- ordered Sn<sub>0.4375</sub>Si<sub>0.0625</sub>Ge<sub>0.5</sub> [Cm, No. 8], neutral v<sub>Ge</sub> center (site 8 of 8), pure-element reservoirs, 48-atom supercell: HSE06 (remark: doubtful: it includes the strain energy of another functional's geometry) E<sub>form</sub> 0.6 eV
- InGa4AlSb6 [P2], neutral Ga vacancy (site 1 of 2), 24-atom cell, from the pure elements: LDA (remark: doubtful: it includes the strain energy of another functional's geometry) E<sub>form</sub> 2.1 eV